half-Heusler FeTiTe by DFT (r2SCAN) → wavenumber of the most intense infrared band 268 cm⁻¹, intensity of the strongest infrared line 3406 km/mol, summed IR intensity ΣI_IR 3423 km/mol, frequency of the highest polar LO mode 363 cm⁻¹
InAlSb2 (I-42d) by r2SCAN+rVV10 and r2SCAN → C11 76.3 GPa, C12 39.6 GPa, C13 39.8 GPa, C33 76.4 GPa, C44 35.2 GPa, C66 35.2 GPa
Sr5OS4 (I4) by r2SCAN+rVV10 and r2SCAN → C11 120 GPa, C12 31.4 GPa, C13 20.5 GPa, C33 110 GPa, C44 28.6 GPa, C66 39.6 GPa
La2CuAlS5 (Cmc21) by DFT (r2SCAN) → ε_inf 7.26, ε_ionic 10.9, index of refraction 2.69, birefringence magnitude 0.038, normal-incidence reflectance below the band gap 0.210, electronic contribution to the polarizability 30.8 Å³ per formula unit